Calculated properties

Within DFT-PBE, rhombohedral Ge2SnN4 [R3m] is found to have a formation energy per atom of 0.2 eV per atom.
Within MACE-MPA-0 (machine-learned potential), tetragonal Fe3Co2Ni [P4/mmm] is found to have a formation energy per atom of 0.0 eV per atom.
trigonal Hf3CN2 [P-3m1] was studied in DFT-PBEsol, where its formation energy per atom equals -1.7 eV per atom.
A two-dimensional crystal of trigonal HfSSe [P3m1] (1-layer) was studied in PET-OMat-S+D3(BJ) (machine-learned potential), where its formation energy per atom equals -1.4 eV per atom.
Within MACE-MPA-0 (machine-learned potential), cubic Ti12Al3InN4 [Im-3m] is found to have a formation energy per atom of -1.0 eV per atom.
Within PET-MAD-S 1.6+D3(BJ) (machine-learned potential), a two-dimensional crystal of monoclinic ordered W0.5Mo0.5S2 [C2/m] (1-layer) is found to have a formation energy per atom of -1.0 eV per atom.
Ca3Hg3As2P [P-62m] was studied in revPBE+D3(BJ) (remark: doubtful: it includes the strain energy of another functional's geometry), where its formation energy per atom equals -0.6 eV per atom.
Within PET-OMat-S (machine-learned potential), orthorhombic TiTaGe2Si2 [F222] is found to have a formation energy per atom of -0.4 eV per atom.
Within DFT-PBE, cubic Cu4SO [P-43m] is found to have a formation energy per atom of -0.3 eV per atom.
Within rev-vdW-DF2, rhombohedral YSc3In3N7 [R3m] (remark: doubtful: it includes the strain energy of another functional's geometry) is found to have a formation energy per atom of -1.1 eV per atom.
Within vdW-DF, tetragonal Ti2VN3 [I4/mmm] is found to have a formation energy per atom of -1.7 eV per atom.
monoclinic In5GaSe6 [Cm] was studied in PET-MAD-S 1.6+D3(BJ) (machine-learned potential), where its formation energy per atom equals -0.7 eV per atom.